Computed values

formula & space group & system & theory & remark & result \\
\hline
O2 Sc2 Sn1 & I4/mmm, tetragonal & - & DFT-HSE06 & - & density of states within about 0.4 eV of the Fermi energy 0.106 states/eV per atom \\
ScPt9Sn2 & P4/mmm & neutral Pt vacancy (site 3 of 4), 24-atom cell & DFT-r2SCAN & - & density of states within about 0.4 eV of the Fermi energy 0.477 states/eV per atom \\
Nb2 Pd5 Ru1 & Pbam, orthorhombic & - & OFR2 & - & density of states within about 0.4 eV of the Fermi energy 0.642 states/eV per atom \\
O6 V2 W1 & P42/mnm, tetragonal & P incorporated on the O sublattice (P_O) (site 1 of 2), site fraction 1/24 & DFT-PBEsol & - & density of states within about 0.4 eV of the Fermi energy 0.528 states/eV per atom; spin polarisation of the electronic states near the Fermi level 37.97 %; cell spin magnetic moment 7.73 Bohr magnetons; max. atomic spin moment m_s 1.118 Bohr magnetons \\
Ag2Zn3Al2 & C2/m & neutral Zn-on-Ag antisite, 28-atom cell & DFT-HSE06 & - & density of states within about 0.4 eV of the Fermi energy 0.274 states/eV per atom \\
Au1 In3 Sr2 & Cm, monoclinic & neutral Au monovacancy (V_Au), 24 atoms per supercell & r2SCAN+D3(BJ)-ATM & - & density of states within about 0.4 eV of the Fermi energy 0.436 states/eV per atom \\
C1 Ge1 La1 Si1 Ta2 & P4mm, tetragonal & - & r2SCAN-L & - & density of states within about 0.4 eV of the Fermi energy 0.538 states/eV per atom \\
VPt5Ni6 & Immm & neutral V-on-Pt antisite (site 2 of 3), 36-atom cell & DFT-PBEsol & - & density of states within about 0.4 eV of the Fermi energy 1.286 states/eV per atom \\
L21 NbRu2Al & - & Ge incorporated on the Al sublattice (Ge_Al), site fraction 1/8 & r2SCAN-L & - & density of states within about 0.4 eV of the Fermi energy 0.332 states/eV per atom \\
Ag1 In1 Se2 & R-3m, rhombohedral & Ga incorporated on the In sublattice (Ga_In), site fraction 1/7 & DFT-PBEsol & - & density of states within about 0.4 eV of the Fermi energy 0.359 states/eV per atom \\
Cu2 Ru1 Y4 Zn1 & R-3m, rhombohedral & - & HISS & - & density of states within about 0.4 eV of the Fermi energy 0.517 states/eV per atom \\
Ag2 Al1 Mn1 S4 & I-4, tetragonal & - & DFT-r2SCAN & doubtful: the average over energy may be far from the value at the Fermi level itself, and can even change the other way & density of states within about 0.4 eV of the Fermi energy 0.331 states/eV per atom \\
Ti8Al & I4/mmm & Ta substituting for Ti (next to 2 Al and 10 Ti), 1 in 24 & SOGGA & - & density of states within about 0.4 eV of the Fermi energy 1.348 states/eV per atom \\
Ca6 O8 Ru1 & I4/mmm, tetragonal & - & DFT-PBEsol & doubtful: the average over energy may be far from the value at the Fermi level itself, and can even change the other way & density of states within about 0.4 eV of the Fermi energy 0.264 states/eV per atom; spin polarisation of the electronic states near the Fermi level -95.81 % \\
La1 Nb2 Ni9 & C2/m, monoclinic & - & DFT-r2SCAN & - & density of states within about 0.4 eV of the Fermi energy 1.085 states/eV per atom \\
Fe2 Mn1 Ni3 Pd3 & R32, rhombohedral & - & r2SCAN+rVV10 & - & density of states within about 0.4 eV of the Fermi energy 0.658 states/eV per atom; spin polarisation of the electronic states near the Fermi level -57.35 %; max. atomic spin moment m_s 3.919 Bohr magnetons \\
Al7 Cu2 Hf3 & C2/m, monoclinic & - & r2SCAN+rVV10 & - & density of states within about 0.4 eV of the Fermi energy 0.329 states/eV per atom \\
ordered La3In0.75Al0.25 & P4/mmm, tetragonal & Y incorporated on the La sublattice (Y_La) (site 3 of 5), site fraction 1/24 & DFT (LDA) & - & density of states within about 0.4 eV of the Fermi energy 1.176 states/eV per atom \\
Ag1 Ba2 Co1 N1 & P4/mmm, tetragonal & - & DFT-r2SCAN & - & density of states within about 0.4 eV of the Fermi energy 0.469 states/eV per atom \\
Ag1 O3 Ru1 & Pmmm, orthorhombic & neutral H in an interstitial position (H_i), 30 atoms per supercell & SCAN+rVV10 & - & density of states within about 0.4 eV of the Fermi energy 0.487 states/eV per atom \\
Ir1 N1 Zr3 & Cmcm, orthorhombic & Sn incorporated on the Zr sublattice (Sn_Zr) (15-fold site), site fraction 1/18 & DFT-PBEsol & - & density of states within about 0.4 eV of the Fermi energy 0.631 states/eV per atom \\
Al2 Co1 Fe1 & I41/amd, tetragonal & Ni incorporated on the Fe sublattice (Ni_Fe), doped with 12.5% nickel & DFT-PBEsol & - & density of states within about 0.4 eV of the Fermi energy 0.744 states/eV per atom; spin polarisation of the electronic states near the Fermi level -18.80 %; cell spin magnetic moment 1.729 Bohr magnetons; max. atomic spin moment m_s 0.561 Bohr magnetons \\
Ge2 Mg3 & P43212, tetragonal & - & r2SCAN-L & - & density of states within about 0.4 eV of the Fermi energy 0.283 states/eV per atom \\
Mo7 V2 & P-3m1, trigonal & - & DFT-PBEsol & - & density of states within about 0.4 eV of the Fermi energy 0.579 states/eV per atom \\